Simulation summary

With r2SCAN meta-GGA, we obtain for SrZn2AlSi (I4mm) a N(E) within ~0.4 eV of EF of 0.224 states/eV per atom.

Calculations on SnPb5SeTeS4 (Pm) with r2SCAN meta-GGA yield an average volume per atom of 28.8 Å3/atom.

With SCAN+rVV10, we obtain for Ta3W4Cr (P4/mmm) a N(E) within ~0.4 eV of EF of 0.532 states/eV per atom.

With r2SCAN meta-GGA, we obtain for Rh on the Ir site in LaCuIrGe2 (I-4m2) (1 in 5) an a of 4.226 Å, a c-axis lattice parameter of 10.40 Å, an average nearest-neighbor distance at the 4-coordinate dopant site of 2.463 Å and a change in average atomic volume of -0.083 %.

With HISS, we obtain for a two-dimensional crystal of Hf2NbTe6 a N(E) within ~0.4 eV of EF of 0.385 states/eV per atom.

With r2SCAN meta-GGA, we obtain for Cd substituting for In (site 4 of 4) in In2BAs3 (P3m1) (1 in 16) (remark: doubtful) a total magnetization of the cell of 0.976 Bohr magnetons.

Calculations on ZrTi3Te12 (Cm) with r2SCAN meta-GGA (remark: doubtful: it includes the strain energy of another functional's geometry) yield a formation energy of -0.62 eV atom⁻¹.

With HSE06 hybrid DFT, we obtain for Y6FeSn2(10-10) (P-62m) (7.0 Å film) an E_vac − EF of 3.21 eV.

Calculations on CeAl2Ge2(10-11) (P-3m1) (9.7 Å film) with DFT (PBEsol) yield a N(E) within ~0.2 eV of EF of 1.696 states/eV per atom, a spin polarization near the Fermi level of 70.57 % and a largest local magnetic moment (spin contribution) of 0.827 Bohr magnetons.

Calculations on Ag2CuSn(100) (Pmmn) (9.2 Å film) with r2SCAN meta-GGA yield a mean nearest-neighbour distance of 2.794 Å, a distance between the top and bottom atomic planes of the slab of 7.140 Å and a shortest interatomic distance d_min of 2.712 Å.

With r2SCAN meta-GGA, we obtain for the (110) surface of RuPdZnGa (F-43m) (4.2 Å film) a N(E) within ~0.2 eV of EF of 0.800 states/eV per atom.

Calculations on Zn substituting for Co in RhCo8S8 (I4/mmm) (1 in 16) with DFT-LDA yield a N(E) within ~0.4 eV of EF of 0.472 states/eV per atom.